{"compound": "4H-silicon carbide", "system": "Ca-on-Si substitution (Ca_Si), 4H polytype, quasi-cubic (k) Si site, charge -2, no free-carrier scattering, 1e20 defects/cm³, averaged over directions", "method": "PBEsol (partly with r²SCAN force constants) + T-matrix and Boltzmann transport", "remark": "the same calculation in r2SCAN missed its lab check on dopants that give free carriers; the defect's scattering is probably a little low; from a small supercell, whose images affect the defect strongly", "lattice thermal conductivity κ_L at room temperature including only the force-constant perturbation of the defect [W/mK]": 184}